First-principles data

Compound; Space group; Functional; Remark; Largest atomic moment [μB]; Magnetisation [T]; Size of the spin polarisation at Fermi level [%]; Lead of parallel spins over the best other order [meV per magnetic atom]
Ni3Ta7O20; Cmmm; DFT-r2SCAN; the magnetic order is undecided; 1.57; 0.17; 100; -1